Simulation summary

α-cristobalite SiO2(101) with 4.9 single silanols per nm², band of the bend of OH bonded to Si (mixed with the Si-O stretch of OH bonded to Si; bend of OH bonded to B; the highest in wavenumber of 3 such; 2 modes per cell) at the reacting site before the step B-O-H* + HfCl4 → B-O-HfCl3* + HCl (earlier: BCl3 binds at O-H and loses Cl as HCl, then H2O replaces the grafted group's Cl with OH, releasing HCl (twice)), 1.6 nm² cell by r2SCAN+rVV10 (remark: not checked against measurements) => integrated IR absorption intensity per cell, polarised along the surface normal 32 km/mol